AlCu₄Mg₃ in I4/mmm; DFT-r2SCAN; B0 88 GPa
Ga₁₂Ni₃CuNb₈ in R-3m; PET-OMat-S (machine-learned potential); B0 155 GPa